DFT results

## cubic FeOsRhGe (F$\bar{4}$3m)
PBEsol results
formation energy: -0.04 eV/atom

## rhombohedral In$_{3}$Ga$_{5}$As$_{8}$ (R3m)
PET-OMAD-S (machine-learned potential) results
formation energy: -0.24 eV/atom

## tetragonal Y$_{2}$RhNi (P4/mmm)
RPA@r2SCAN results
remark: doubtful: it includes the strain energy of another functional's geometry
formation energy: -0.60 eV/atom

## cubic TiIrCoAl (F$\bar{4}$3m)
PBEsol results
formation energy: -0.81 eV/atom

## L12 titanium trialuminide
PBEsol results
formation energy: -0.38 eV/atom
expt.: TiAl3 (I4/mmm): formation enthalpy = -146.44 kJ/mol (298 K)

## orthorhombic Rb$_{2}$CuBi (Cmcm)
MACE-MPA-0 (machine-learned potential) results
formation energy: -0.20 eV/atom

## orthorhombic Rb$_{2}$AuCl (Cmcm)
optB86b-vdW results
remark: doubtful: it includes the strain energy of another functional's geometry
formation energy: -1.20 eV/atom

## trigonal V$_{2}$Re (P$\bar{3}$m1)
PBEsol results
formation energy: -0.32 eV/atom

## tetragonal Ti$_{2}$Sn (I4/mmm)
rSCAN results
remark: doubtful: it includes the strain energy of another functional's geometry
formation energy: -0.34 eV/atom

## monoclinic Cd$_{2}$HgZnTe$_{4}$ (Cm)
WC results
formation energy: -0.25 eV/atom

## rhombohedral Ag$_{6}$TeS$_{6}$ (R$\bar{3}$m)
HSE06 results
formation energy: -0.01 eV/atom

## orthorhombic In$_{3}$Al$_{2}$As$_{4}$Sb (Imm2)
PET-OMat-S (machine-learned potential) results
formation energy: -0.26 eV/atom